Calculated properties

Within hybrid DFT (HSE06), a copper-for-hafnium substitution (CuHf) in m-HfO2 (charge 0, spin 1/2, about C1 symmetry, nucleus: O with 3 Hf at 2.07 to 2.15 Å, 2.66 Å from the atom with the most spin) (remark: a lower, rearranged state exists) is found to have a ¹⁷O HFC principal value Aii (lowest in magnitude) of -0.45 MHz, a principal component of A(¹⁷O) with the second-largest magnitude of -0.78 MHz, a principal component of A(¹⁷O) with the largest absolute value of -15.3 MHz and a core spin-polarisation contribution to A_iso(¹⁷O) of 3.92 MHz. Within hybrid DFT (HSE06), a gold-for-silicon substitution (AuSi) in alpha-quartz SiO2 (charge 0, spin 1/2, about C1 symmetry, nucleus: O with 1 Si at 1.61 Å and 1 Au at 1.92 Å, part of the defect, 2.64 Å from the atom with the most spin) is found to have a ¹⁷O HFC principal value Aii (lowest in magnitude) of 0.94 MHz, a principal component of A(¹⁷O) with the second-largest magnitude of -1.28 MHz, a principal component of A(¹⁷O) with the largest absolute value of -5.73 MHz and a core spin-polarisation contribution to A_iso(¹⁷O) of 0.79 MHz. Within hybrid DFT (HSE06), a copper-for-aluminum substitution (CuAl) in sapphire (Al2O3) (charge +1, spin 1/2, about C1 symmetry, nucleus: O with 1 Cu at 1.89 Å and 3 Al at 1.90 to 2.03 Å, 1.89 Å from the atom with the most spin) is found to have a ¹⁷O HFC principal value Aii (lowest in magnitude) of 9.96 MHz, a principal component of A(¹⁷O) with the second-largest magnitude of -10.5 MHz, a principal component of A(¹⁷O) with the largest absolute value of -11.8 MHz and a core spin-polarisation contribution to A_iso(¹⁷O) of -6.41 MHz. Within hybrid DFT (HSE06), the complex formed by a nitrogen-for-oxygen substitution and a zinc vacancy (NO–VZn) in InGaZnO4 (P2/m) (Ga and Zn ordered in rows, charge -2, spin 1/2, on the O site with 2 Ga and 2 Zn at a mean 2.03 Å, about Cs symmetry, nucleus: O with 1 Zn at 2.13 Å and 3 In at 2.14 Å, 2.9 Å from the atom with the most spin) is found to have a ¹⁷O HFC principal value Aii (lowest in magnitude) of -3.63 MHz, a principal component of A(¹⁷O) with the second-largest magnitude of -3.98 MHz, a principal component of A(¹⁷O) with the largest absolute value of -12.4 MHz and a core spin-polarisation contribution to A_iso(¹⁷O) of 1.96 MHz. Within hybrid DFT (HSE06), the complex formed by a nitrogen-for-oxygen substitution and the hydrogen interstitial (N_O–H_i) in monoclinic ZrO2 (P2_1/c) (charge -1, spin 1/2, on the O site with 3 Zr at a mean 2.09 Å, about C1 symmetry, nucleus: O with 4 Zr at 2.14 to 2.28 Å, 2.21 Å from the atom with the most spin) (remark: this charge is never the stable one) is found to have a ¹⁷O HFC principal value Aii (lowest in magnitude) of 5.88 MHz, a principal component of A(¹⁷O) with the second-largest magnitude of 8.31 MHz, a principal component of A(¹⁷O) with the largest absolute value of -9.20 MHz and a core spin-polarisation contribution to A_iso(¹⁷O) of 2.27 MHz.